Simulation summary

a-SiO2 with a surface OH coverage of 4.1 per nm², reaction O-H* + MoF6 → O-MoF5* + HF at a full inhibitor layer of trimethoxy(propyl)silane (bound by Si(nPr)(OMe)3 + H* → SiC5H13O2* + CH4O; 2.8 per nm²), less one molecule per cell,, 1.45 nm² supercell, gas pressure 10 Pa; transition-state theory on r²SCAN+rVV10 (remark: not checked against measurements; one patch of a glass that a learned potential made; the slab has a lower form; with estimated vibrations); base-10 logarithm of the per-site net rate in s⁻¹ at 250 °C, assuming no competing reactions: -3.9; base-10 logarithm of the per-site net rate in s⁻¹ at 400 °C, assuming no competing reactions: -3.1; base-10 logarithm of the per-site net rate in s⁻¹ at 550 °C, assuming no competing reactions: -2.6
a-HfO2 with a surface OH coverage of 6.7 per nm², reaction O-H* + Hf(NMe2)4 → O-Hf(NMe2)3* + HNMe2 (Hf(NMe2)4 = tetrakis(dimethylamido)hafnium) at a full inhibitor layer of ethanethiol (bound by EtSH + OH* → C2H5S* + H2O; 3.3 per nm²), 1.19 nm² supercell, gas pressure 10 Pa; transition-state theory on optB88-vdW//r²SCAN+rVV10 (remark: not checked against measurements; from a constrained structure, not a true saddle; one patch of a glass that a learned potential made; with estimated vibrations); base-10 logarithm of the per-site net rate in s⁻¹ at 150 °C, assuming no competing reactions: -7.4; base-10 logarithm of the per-site net rate in s⁻¹ at 250 °C, assuming no competing reactions: -7.0; base-10 logarithm of the per-site net rate in s⁻¹ at 350 °C, assuming no competing reactions: -6.7
amorphous Si3N4 with surface densities of 4.3 NH2 and 4.3 NH per nm², reaction N-H* + HfCp(OMe)3 → N-Hf(C5H5)(OMe)2* + MeOH (HfCp(OMe)3 = (cyclopentadienyl)trimethoxohafnium) at a full inhibitor layer of acetylacetone (enol) (bound by Hacac + NH2* → C5H7O2* + NH3; 3.4 per nm²), less one molecule per cell,, 1.16 nm² supercell, gas pressure 10 Pa; transition-state theory on HSE06-D3(BJ)//r²SCAN+rVV10 (remark: not checked against measurements; its edge-sharing tetrahedra may be unusually reactive; one patch of a glass that a learned potential made; the slab has a lower form; with estimated vibrations); base-10 logarithm of the per-site net rate in s⁻¹ at 150 °C, assuming no competing reactions: -19.2; base-10 logarithm of the per-site net rate in s⁻¹ at 250 °C, assuming no competing reactions: -16.7; base-10 logarithm of the per-site net rate in s⁻¹ at 350 °C, assuming no competing reactions: -15.0
bare W(110), reaction [C2H3O2]* + MoOF4 → F* + [C2H3O2]MoOF3* at a full inhibitor layer of acetic acid (bound by AcOH → C2H3O2* + ½ H2; 7.4 per nm²), 1.48 nm² cell, gas at 10 Pa; transition-state theory on r²SCAN+rVV10 (remark: not checked against measurements; a higher saddle may lie on the way; each molecule is taken to wait as the bound ion; from a constrained structure, not a true saddle; the adsorbed precursor is ionized, so this holds only at about one per cell; the product can fall back, so it assumes a further step that takes 1 s; with estimated vibrations); base-10 logarithm of the per-site net rate in s⁻¹ at 250 °C, assuming no competing reactions: -15.1; base-10 logarithm of the per-site net rate in s⁻¹ at 400 °C, assuming no competing reactions: -13.7; base-10 logarithm of the per-site net rate in s⁻¹ at 550 °C, assuming no competing reactions: -13.7
hydroxylated m-ZrO2(-111) with 4.5 bridging OH/nm², reaction O-H* + Ru(PhEt)(Et-chd) → O-Ru(Et-chd)(PhEt·H)* (Ru(PhEt)(Et-chd) = (1-ethyl-1,4-cyclohexadiene)(ethylbenzene)ruthenium), 1.33 nm² supercell, gas pressure 10 Pa; transition-state theory on rev-vdW-DF2//r²SCAN+rVV10 (remark: this method missed its lab check on sticking probabilities; a higher saddle may lie on the way; a lower path may exist; the product can fall back, so it assumes a further step that takes 1 s; with estimated vibrations); base-10 logarithm of the per-site net rate in s⁻¹ at 150 °C, assuming no competing reactions: -20.0; base-10 logarithm of the per-site net rate in s⁻¹ at 250 °C, assuming no competing reactions: -19.2; base-10 logarithm of the per-site net rate in s⁻¹ at 350 °C, assuming no competing reactions: -18.6; base-10 logarithm of the per-site net rate in s⁻¹ at 450 °C, assuming no competing reactions: -18.1
a-InGaZnO4 with a surface OH coverage of 6.9 per nm², reaction HfCl4 → HfCl4* (between the inhibitors) at a full inhibitor layer of (dimethylamino)trimethylsilane (bound by SiMe3(NMe2) + H* → SiC3H9* + C2H7N; 3.4 per nm²), less one molecule per cell,, 1.16 nm² supercell, gas pressure 10 Pa; transition-state theory on rev-vdW-DF2//r²SCAN+rVV10 (remark: not checked against measurements; from a constrained structure, not a true saddle; one patch of a glass that a learned potential made; the slab has a lower form; the top may be a constrained point on the way into the layer; with estimated vibrations); base-10 logarithm of the per-site net rate in s⁻¹ at 150 °C, assuming no competing reactions: -1.6; base-10 logarithm of the per-site net rate in s⁻¹ at 250 °C, assuming no competing reactions: -1.4; base-10 logarithm of the per-site net rate in s⁻¹ at 350 °C, assuming no competing reactions: -1.3
bare Cu(111), reaction [C8H17S]* + Ru(EtCp)2 → EtCp* + [C8H17S]Ru(EtCp) (Ru(EtCp)2 = bis(ethylcyclopentadienyl)ruthenium) at a full inhibitor layer of 1-octanethiol (bound by OctSH → C8H17S* + ½ H2; 6.1 per nm²), less one molecule per cell,, 1.48 nm² cell, gas at 10 Pa; transition-state theory on rev-vdW-DF2//r²SCAN+rVV10 (remark: not checked against measurements; a higher saddle may lie on the way; an inhibitor lifts off the surface, over an unknown barrier; from a constrained structure, not a true saddle; includes a rearrangement of the surface; the top may be a constrained point on the way into the layer; with estimated vibrations); base-10 logarithm of the per-site net rate in s⁻¹ at 150 °C, assuming no competing reactions: -35.1; base-10 logarithm of the per-site net rate in s⁻¹ at 250 °C, assuming no competing reactions: -27.5; base-10 logarithm of the per-site net rate in s⁻¹ at 350 °C, assuming no competing reactions: -22.3
bare Ru(0001), reaction SiMe2(tBu)(NMe2) → C8H20NSi* + H* (by C-H scission; SiMe2(tBu)(NMe2) = (tert-butyl)(dimethylamino)dimethylsilane), 1.01 nm² cell, gas at 10 Pa; transition-state theory on optB88-vdW//r²SCAN+rVV10 (remark: r2SCAN+rVV10 missed its lab check on sticking probabilities; assumes that the H is carried off); base-10 logarithm of the per-site net rate in s⁻¹ at 150 °C, assuming no competing reactions: 4.2; base-10 logarithm of the per-site net rate in s⁻¹ at 250 °C, assuming no competing reactions: 3.1; base-10 logarithm of the per-site net rate in s⁻¹ at 350 °C, assuming no competing reactions: 2.2; base-10 logarithm of the per-site net rate in s⁻¹ at 450 °C, assuming no competing reactions: 1.5
a-Al2O3 with a surface OH coverage of 7.2 per nm², reaction Hf(OtBu)4 → Hf(OtBu)3* + OtBu* (Hf(OtBu)4 = tetrakis(tert-butoxo)hafnium), 2.22 nm² supercell, gas pressure 10 Pa; transition-state theory on r²SCAN+rVV10 (remark: this method missed its lab check on sticking probabilities; includes a surface proton's move; one patch of a glass that a learned potential made; other bonds change too; the product can fall back, so it assumes a further step that takes 1 s; the saddle may be that of another motion; the slab has a lower form; with estimated vibrations); base-10 logarithm of the per-site net rate in s⁻¹ at 150 °C, assuming no competing reactions: -0.4; base-10 logarithm of the per-site net rate in s⁻¹ at 250 °C, assuming no competing reactions: -0.6; base-10 logarithm of the per-site net rate in s⁻¹ at 350 °C, assuming no competing reactions: -3.6; base-10 logarithm of the per-site net rate in s⁻¹ at 450 °C, assuming no competing reactions: -5.8
bare TiN(100), reaction [C4H10O3P]* + Mo(PhEt)2 → [C4H10O3P]Mo(PhEt)* + PhEt (Mo(PhEt)2 = bis(ethylbenzene)molybdenum) at a full inhibitor layer of butylphosphonic acid (bound by BuPO3H2 → PC4H10O3* + ½ H2; 5.6 per nm²), less one molecule per cell,, 1.78 nm² cell, gas at 10 Pa; transition-state theory on r²SCAN+rVV10 (remark: not checked against measurements; from a constrained structure, not a true saddle; its electronic state is in doubt; the final products' energy is unknown; with estimated vibrations); base-10 logarithm of the per-site net rate in s⁻¹ at 150 °C, assuming no competing reactions: -59.8; base-10 logarithm of the per-site net rate in s⁻¹ at 250 °C, assuming no competing reactions: -48.7; base-10 logarithm of the per-site net rate in s⁻¹ at 350 °C, assuming no competing reactions: -41.2
clean Mo(110), reaction AlEt3 → AlEt2* + Et* (AlEt3 = triethylaluminium) at a full inhibitor layer of aniline (bound by aniline → C6H6N* + ½ H2; 2.6 per nm²), less one molecule per cell,, 1.54 nm² supercell, gas pressure 10 Pa; transition-state theory on r²SCAN+rVV10 (remark: not checked against measurements; an unconfirmed saddle; the product can fall back, so it assumes a further step that takes 1 s; with estimated vibrations); base-10 logarithm of the per-site net rate in s⁻¹ at 150 °C, assuming no competing reactions: -0.5; base-10 logarithm of the per-site net rate in s⁻¹ at 250 °C, assuming no competing reactions: -0.3; base-10 logarithm of the per-site net rate in s⁻¹ at 350 °C, assuming no competing reactions: -0.1
native oxide of molybdenum, modeled as amorphous MoO3 with 4.1 OH per nm², reaction BuPO3H2 → O2P(OH)Bu* + H* (by O-H scission; BuPO3H2 = butylphosphonic acid), 1.46 nm² supercell, gas pressure 10 Pa; transition-state theory on r²SCAN+rVV10 (remark: this method missed its lab check on sticking probabilities; a higher saddle may lie on the way; no saddle was found; one patch of a glass that a learned potential made; the path is probably at a poor site; the product can fall back, so it assumes a further step that takes 1 s); base-10 logarithm of the per-site net rate in s⁻¹ at 150 °C, assuming no competing reactions: -5.3; base-10 logarithm of the per-site net rate in s⁻¹ at 250 °C, assuming no competing reactions: -4.5; base-10 logarithm of the per-site net rate in s⁻¹ at 350 °C, assuming no competing reactions: -5.7; base-10 logarithm of the per-site net rate in s⁻¹ at 450 °C, assuming no competing reactions: -7.2
amorphous TiO2 with 4.1 OH per nm², reaction OH* + aniline → NHPh* + H2O, 1.46 nm² cell, gas at 10 Pa; transition-state theory on ωB97M-V//r²SCAN+rVV10 (remark: r2SCAN+rVV10 missed its lab check on sticking probabilities; one patch of a glass that a learned potential made); base-10 logarithm of the per-site net rate in s⁻¹ at 150 °C, assuming no competing reactions: -1.2; base-10 logarithm of the per-site net rate in s⁻¹ at 250 °C, assuming no competing reactions: -0.1; base-10 logarithm of the per-site net rate in s⁻¹ at 350 °C, assuming no competing reactions: -0.2; base-10 logarithm of the per-site net rate in s⁻¹ at 450 °C, assuming no competing reactions: -0.3
a-Ta2O5 with a surface OH coverage of 4.7 per nm², reaction O-H* + MoO2Cl2 → O-MoOCl2(OH)* at a full inhibitor layer of bis(dimethylamino)dimethylsilane (bound by SiMe2(NMe2)2 + H* → SiC4H12N* + C2H7N; 3.1 per nm²), less one molecule per cell,, 1.27 nm² supercell, gas pressure 10 Pa; transition-state theory on rev-vdW-DF2//r²SCAN+rVV10 (remark: not checked against measurements; one patch of a glass that a learned potential made; other bonds change too; the product can fall back, so it assumes a further step that takes 1 s; the slab has a lower form; with estimated vibrations); base-10 logarithm of the per-site net rate in s⁻¹ at 250 °C, assuming no competing reactions: -8.8; base-10 logarithm of the per-site net rate in s⁻¹ at 400 °C, assuming no competing reactions: -9.9; base-10 logarithm of the per-site net rate in s⁻¹ at 550 °C, assuming no competing reactions: -10.6
hydrogen-terminated silicon (110) surface with one H atom on each topmost Si, reaction BuSH → SBu* + H* (by S-H scission, opening one of the surface's Si-Si bonds; BuSH = butanethiol), 1.25 nm² supercell, gas pressure 10 Pa; transition-state theory on ωB97M-V//r²SCAN+rVV10 (remark: r2SCAN+rVV10 missed its lab check on sticking probabilities; the product can fall back, so it assumes a further step that takes 1 s); base-10 logarithm of the per-site net rate in s⁻¹ at 150 °C, assuming no competing reactions: -17.2; base-10 logarithm of the per-site net rate in s⁻¹ at 250 °C, assuming no competing reactions: -14.1; base-10 logarithm of the per-site net rate in s⁻¹ at 350 °C, assuming no competing reactions: -12.0; base-10 logarithm of the per-site net rate in s⁻¹ at 450 °C, assuming no competing reactions: -11.2